Computed values

| crystal | space group | case | theory | result |
|---|---|---|---|---|
| ordered InP0.5As0.5 | R-3m, No. 166 | Si dopant on a P site (Si_P), 1 in every 7 substituted | GGA-PBE | lattice parameter a 3.983 Å; c 19.77 Å; ⟨dNN⟩ (dopant site, 6-fold coordination) 2.828 Å; atomic volume change ΔΩ/Ω0 0.553 % |
| Y2ScInN4 | I-4m2, No. 119 | - | GGA-PBE | lattice parameter a 4.793 Å; c 9.464 Å |